Computed values

Compound & Space group & Functional & Remark & Atomic volume [Å³ per atom] \\
\hline
SnSi$_3$ (tin silicide) & Pmmn, #59 & GGA-PBEsol & - & 23.2 \\
In3B2AsSb4 & R3m & PET-OMAD-S (machine-learned potential) & doubtful: the cell isn't fully relaxed & 26.0 \\